Computed values

B interstitial at the coincidence-site interface between Si-terminated NiSi2(111) and Ta-terminated WC-type TaN(0001) (most stable site, solute coverage 1 atom per 0.88 nm², 7:12 coincidence cell, 10.9° rotation, TaN strained -1% and -1%) was studied in DFT-r2SCAN (remark: an idealized interface, with no sites tried inside the TaN), where its distance from the B solute to the nearest Si atom equals 2.07 angstrom, its distance from the B solute to the nearest Ni atom equals 2.12 angstrom, its distance from the B solute to the nearest Ta atom equals 2.38 angstrom, its q_Bader of the B solute equals -1.10 e and its Voronoi volume of the B solute equals 11.0 Å^3.